| Compound | Symmetry | System | Functional | Remark | Result |
|---|---|---|---|---|---|
| ordered Cd0.25Zn0.75Te | Amm2 | uniaxial strain ∥ [001]: +1.6% | PBE | - | strain energy per atom 0.832 meV/atom; uniaxial stress (+ tensile, − compressive) 0.577 GPa |
| ordered Si0.5Ge0.5 | I-4m2 | biaxial ε∥ = -2.4%, (001) plane | PBEsol | - | strain energy per atom 12.35 meV/atom; mean in-plane stress σ∥ (positive = tensile) -3.928 GPa |
| HfTi4V2N7 | R3m | biaxial ε∥ = -1.5%, (0001) plane | PET-OMat-S (machine-learned potential) | - | strain energy per atom 6.148 meV/atom; mean in-plane stress σ∥ (positive = tensile) -6.838 GPa |
| ordered ZnS0.5Se0.5 | P3m1 | biaxial ε∥ = -3%, (0001) plane | MACE-MPA-0 (machine-learned potential) | - | strain energy per atom 17.27 meV/atom; mean in-plane stress σ∥ (positive = tensile) -4.366 GPa |
| Na3CuO2 | Ibam | biaxial ε∥ = -1.6%, (001) plane | PBEsol | - | strain energy per atom 3.232 meV/atom; mean in-plane stress σ∥ (positive = tensile) -2.124 GPa |
| Cd2HgS3 | P3m1 | +2% biaxial strain in the (0001) plane | PET-OMAD-S (machine-learned potential) | - | strain energy per atom 5.798 meV/atom; mean in-plane stress σ∥ (positive = tensile) 1.877 GPa |
| hexagonal InN | - | biaxially strained by -2.25% in the (0001) plane, cell otherwise fixed | PBEsol | - | strain energy per atom 17.34 meV/atom; mean in-plane stress σ∥ (positive = tensile) -7.989 GPa |
| MnFeNi6 | Fm-3m | biaxial ε∥ = -1.5%, (001) plane | MACE-MPA-0 (machine-learned potential) | - | strain energy per atom 5.113 meV/atom; mean in-plane stress σ∥ (positive = tensile) -5.014 GPa |
| ceria (CeO2) | - | +4.5% [111] uniaxial strain, lateral dimensions fixed | PBE | - | strain energy per atom 16.65 meV/atom; uniaxial stress (+ tensile, − compressive) 8.563 GPa |
| TaS2 | - | 2D slab, under an in-plane biaxial strain of +4% | MACE-MPA-0 (machine-learned potential) | - | strain energy per atom 35.05 meV/atom; average in-plane stress (tensile positive) 3.796 N/m |
| ordered Ba0.5Sr0.5Hf0.5Ti0.5O3 | P4/nmm | biaxial ε∥ = -1.5%, (001) plane | CHGNet 0.3.0 (machine-learned potential) | - | strain energy per atom 6.310 meV/atom; mean in-plane stress σ∥ (positive = tensile) -5.049 GPa |
| ilmenite-type ZnGeO3 | - | biaxial ε∥ = -0.5%, (10-10) plane | PET-OMAD-S (machine-learned potential) | - | strain energy per atom 0.452 meV/atom; mean in-plane stress σ∥ (positive = tensile) -1.464 GPa |
| ScIn3O6 | R3 | biaxial ε∥ = +3%, (0001) plane | PBEsol | doubtful | strain energy per atom 20.89 meV/atom |
| mullite-type Bi2Al4O9 | - | [001], [010] shear strain component = +6.75% | PET-OMat-S+D3(BJ) (machine-learned potential) | - | strain energy per atom 14.01 meV/atom; τ 5.477 GPa |
| SrBiO2I | Cmcm | biaxial ε∥ = +1%, (010) plane | PBE | - | strain energy per atom 1.565 meV/atom; mean in-plane stress σ∥ (positive = tensile) 1.026 GPa |
| ordered In0.25Ga0.75Sb | P-43m | biaxially strained by -2.25% in the (111) plane, cell otherwise fixed | PBE | - | strain energy per atom 12.25 meV/atom; mean in-plane stress σ∥ (positive = tensile) -2.717 GPa |
| TiTaGe2 | Pmm2 | biaxial ε∥ = -1%, (100) plane | PBEsol | doubtful | strain energy per atom 2.361 meV/atom |
| rock-salt NaBr | Fm-3m | -0.75% biaxial strain in the (111) plane | r2SCAN+D3(BJ) | - | strain energy per atom 0.371 meV/atom; mean in-plane stress σ∥ (positive = tensile) -0.316 GPa |
| BaGdSi4 | Immm | biaxially strained by +2% in the (010) plane, cell otherwise fixed | SevenNet-0 (machine-learned potential) | doubtful: it relaxed to a cell whose proportions differ from the given one's by over 8% | strain energy per atom 7.359 meV/atom; mean in-plane stress σ∥ (positive = tensile) 2.490 GPa |
| VS2 | - | sheet, +0.8% biaxial strain in its plane | PBEsol | - | strain energy per atom 1.148 meV/atom; average in-plane stress (tensile positive) 0.879 N/m |
| CsRbSnI6 | F-43m | uniaxial strain ∥ [111]: +2.25% | PBEsol+D3(BJ) | - | strain energy per atom 1.714 meV/atom; uniaxial stress (+ tensile, − compressive) 0.623 GPa |
| PtCu | P4mm | -4.5% [100] uniaxial strain, lateral dimensions fixed | PET-OMAD-S (machine-learned potential) | - | strain energy per atom 33.94 meV/atom; uniaxial stress (+ tensile, − compressive) -20.42 GPa |
| Nb7Co6 mu phase | - | biaxial ε∥ = -2%, (0001) plane | PET-MAD-S 1.6 (machine-learned potential) | - | strain energy per atom 12.26 meV/atom; mean in-plane stress σ∥ (positive = tensile) -7.095 GPa |
| rutile (TiO2) | - | uniaxial strain ∥ [001]: -0.75% | r2SCAN | doubtful: it includes the strain energy of another functional's geometry | strain energy per atom 1.732 meV/atom |